Simulation summary

Compound; Space group; System; Method; Remark; Electronic DOS in a window of about ±0.4 eV centered on the Fermi energy [states/eV per atom]
BaCoSi2 (barium cobalt silicide); Pmmn; Ca substituting for Ba (Ca_Ba), 1 in 8; optB88-vdW; -; 0.543
intermetallic TiAu4Zn3; P4/mmm; Cd substituting for Au (Cd_Au), 1 in 16; HSE; doubtful: it relaxed to a cell whose proportions differ from the given one's by over 8%; 0.367